Computed values

the gas-phase dissociative electron attachment e⁻ + BHBr2 → BBr2 + H⁻ by ωB97M-V//ωB97X-D3(BJ) (remark: not checked against measurements) -> thermochemical threshold E_th(0 K) 3.70 eV
gas-phase electron-impact dissociative ionization e + CFBrI2 → CBrI2⁺ + F + 2e by r2SCAN-D4//ωB97X-D3(BJ) -> thermochemical threshold E_th(0 K) 11.72 eV
gas-phase dissociative ionization e⁻ + W(iPr)Cl5 → W(iPr)Cl4⁺ + Cl + 2 e⁻ by PBE0-D3(BJ)//ωB97X-D3(BJ) (remark: not checked against measurements; a ground state's spin is unsure) -> thermochemical threshold E_th(0 K) 9.85 eV
gas-phase DEA channel P(NH2)2 + e⁻ → P(NH2) + NH2⁻ by CCSD(T)//ωB97X-D3(BJ) (remark: not checked against measurements; a ground state's spin is unsure) -> thermochemical threshold E_th(0 K) 2.54 eV
gas-phase dissociative ionization e⁻ + iPrOH → OiPr⁺ (rearranged) + H + 2 e⁻, parent molecule: isopropanol by r2SCAN-D4//ωB97X-D3(BJ) -> thermochemical threshold E_th(0 K) 9.91 eV
dissociative ionization of gaseous HfOF2 into HfOF + F⁺ + 2 e⁻ by electron impact by ωB97M-V//ωB97X-D3(BJ) (remark: not checked against measurements) -> thermochemical threshold E_th(0 K) 23.82 eV
the gas-phase dissociative electron attachment e⁻ + Sb(NMe2)3 → Sb(NMe2)2⁻ + NMe2 by B2GP-PLYP-D3(BJ)//ωB97X-D3(BJ) (remark: not checked against measurements) -> thermochemical threshold E_th(0 K) 1.32 eV
gas-phase dissociative ionization e⁻ + Ru(chd)(CO)2 → Ru(chd)(CO) + CO⁺ + 2 e⁻, chd: 1,3-cyclohexadiene by PBE0-D3(BJ)//ωB97X-D3(BJ) (remark: not checked against measurements) -> thermochemical threshold E_th(0 K) 15.97 eV
the gas-phase dissociative electron attachment e⁻ + NiCpH → NiH + Cp⁻ by r2SCAN-D4//ωB97X-D3(BJ) (remark: not checked against measurements) -> thermochemical threshold E_th(0 K) 1.40 eV
gas-phase ion-pair formation e⁻ + InH2(OEt) → InH2⁻ + OEt⁺ (rearranged) + e⁻ by r2SCAN-D4//ωB97X-D3(BJ) (remark: not checked against measurements) -> thermochemical threshold E_th(0 K) 8.23 eV
gas-phase dissociative ionization e⁻ + TaCl5(py) → TaCl5⁺ + pyridine + 2 e⁻, py: pyridine by r2SCAN-D4//ωB97X-D3(BJ) (remark: not checked against measurements) -> thermochemical threshold E_th(0 K) 11.31 eV
the gas-phase ion-pair formation e⁻ + SiHFClBr → SiFClBr⁺ + H⁻ + e⁻ by PBE0-D3(BJ)//ωB97X-D3(BJ) (remark: not checked against measurements) -> thermochemical threshold E_th(0 K) 11.28 eV
the gas-phase dissociative electron attachment e⁻ + La(SiH3)3 → La(SiH3)2 + SiH3⁻ by B2GP-PLYP-D3(BJ)//ωB97X-D3(BJ) (remark: not checked against measurements) -> thermochemical threshold E_th(0 K) 1.12 eV
loss of H⁻ from SnHI3 on gas-phase electron attachment to leave neutral SnI3 by PBE0-D3(BJ)//ωB97X-D3(BJ) (remark: not checked against measurements) -> thermochemical threshold E_th(0 K) 1.93 eV
gas-phase dissociative ionization e⁻ + In(allyl)2 → In(allyl) + allyl⁺ + 2 e⁻ by r2SCAN-D4//ωB97X-D3(BJ) (remark: not checked against measurements; a structure keeps a stray imaginary mode) -> thermochemical threshold E_th(0 K) 8.52 eV
the gas-phase dissociative ionization e⁻ + OsMe4 → OsMe3 + CH3⁺ + 2 e⁻ by r2SCAN-D4//ωB97X-D3(BJ) (remark: not checked against measurements) -> thermochemical threshold E_th(0 K) 13.04 eV
electron-impact fragmentation of TaClBr4 gas into the cation TaBr4⁺ and the atomic anion Cl⁻ by B2GP-PLYP-D3(BJ)//ωB97X-D3(BJ) (remark: not checked against measurements) -> thermochemical threshold E_th(0 K) 6.86 eV
gas-phase DEA channel Co(O2CH)2 + e⁻ → Co(O2CH) + O2CH⁻ by ωB97M-V//ωB97X-D3(BJ) (remark: not checked against measurements) -> thermochemical threshold E_th(0 K) 1.35 eV
Br atom elimination from MoBr4 upon gas-phase electron capture to leave the MoBr3⁻ anion by r2SCAN-D4//ωB97X-D3(BJ) (remark: not checked against measurements) -> thermochemical threshold E_th(0 K) 0.59 eV
gas-phase dissociative electron attachment e⁻ + InMe(SiH3) → InMe + SiH3⁻ by r2SCAN-D4//ωB97X-D3(BJ) (remark: not checked against measurements) -> thermochemical threshold E_th(0 K) -0.14 eV
electron-impact ion-pair formation from gas-phase ZrCl(NH2) yielding ZrCl⁺ and NH2⁻ by CCSD(T)//ωB97X-D3(BJ) (remark: not checked against measurements; a ground state's spin is unsure) -> thermochemical threshold E_th(0 K) 10.34 eV
gas-phase ion-pair formation e⁻ + SnCl(NMe2)2 → Sn(NMe2)2⁺ + Cl⁻ + e⁻ by B2GP-PLYP-D3(BJ)//ωB97X-D3(BJ) (remark: not checked against measurements) -> thermochemical threshold E_th(0 K) 5.76 eV
electron-impact fragmentation of CoOF gas into the cation CoF⁺ and the atomic anion O⁻ by ωB97M-V//ωB97X-D3(BJ) (remark: not checked against measurements; unsure, as CCSD(T) disagrees) -> thermochemical threshold E_th(0 K) 11.35 eV
electron-impact fragmentation of WS3 gas into the cation WS2⁺ and the atomic anion S⁻ by B2GP-PLYP-D3(BJ)//ωB97X-D3(BJ) (remark: not checked against measurements; spin-contaminated) -> thermochemical threshold E_th(0 K) 11.15 eV